Calculated properties

| Formula | Symmetry | Case | Method | Remark | Result |
|---|---|---|---|---|---|
| Y4PtIn3 | P4/mmm | - | vdW-DF3-opt2 | - | density of states within about 0.2 eV of the Fermi level 0.642 states/eV per atom |
| CaLa4Zn5 | P4/mmm | (110) surface plane, 7.8 Å slab | HSE06 hybrid DFT | - | density of states within about 0.2 eV of the Fermi level 0.676 states/eV per atom |
| IrCo2Al | - | slab cut parallel to the (110) plane, thickness ≈ 7 Å | DFT-LDA | - | density of states within about 0.2 eV of the Fermi level 1.374 states/eV per atom; spin polarisation near the Fermi level -10.43 %; largest spin moment on one atom 0.439 μB |
| V3PtN | C2/m | (100) surface, 13.2 Å film | HSE03 | - | density of states within about 0.2 eV of the Fermi level 0.629 states/eV per atom |
| HfMoSi4 | P4/mmm | (110) surface plane, 9.1 Å slab | r2SCAN meta-GGA | - | density of states within about 0.2 eV of the Fermi level 0.479 states/eV per atom |
| MgPt2Ni | I4/mmm | - | HSE06 hybrid DFT | - | density of states within about 0.2 eV of the Fermi level 0.228 states/eV per atom; spin polarisation near the Fermi level -7.31 %; largest spin moment on one atom 1.347 μB |
| AlCu | - | slab cut parallel to the (010) plane, thickness ≈ 8 Å, indices referred to the ordered cell | optB86b-vdW | doubtful | density of states within about 0.2 eV of the Fermi level 0.392 states/eV per atom |
| LaZn2GaGe | Imm2 | - | r2SCAN+SOC | - | density of states within about 0.2 eV of the Fermi level 0.261 states/eV per atom |
| YScRuAg | P4mm | - | r2SCAN meta-GGA | - | density of states within about 0.2 eV of the Fermi level 0.559 states/eV per atom |
| InSnSe3 | P-1 | - | DFT-LDA | - | density of states within about 0.2 eV of the Fermi level 0.264 states/eV per atom |
| AuSb | Fm-3m | (110) surface plane, 6.0 Å slab | DFT-LDA | - | density of states within about 0.2 eV of the Fermi level 0.542 states/eV per atom |
| In8Al | - | slab cut parallel to the (100) plane, thickness ≈ 10 Å | optB88-vdW | - | density of states within about 0.2 eV of the Fermi level 0.462 states/eV per atom |
| Ta3Au2 | I4/mmm | (001) surface plane, 15.2 Å slab | HSE03 | - | density of states within about 0.2 eV of the Fermi level 0.655 states/eV per atom |
| YSc2Sb3 | I4/mmm | (100) surface, 8.4 Å film | DFT-LDA | - | density of states within about 0.2 eV of the Fermi level 0.267 states/eV per atom |
| Y2Pt2In3 | C2/m | (100) surface plane, 9.5 Å slab | HISS+SOC | - | density of states within about 0.2 eV of the Fermi level 0.487 states/eV per atom |
| NiCuTe | P4/nmm | (001) surface plane, 17.3 Å slab | DFT (PBEsol) | - | density of states within about 0.2 eV of the Fermi level 0.565 states/eV per atom |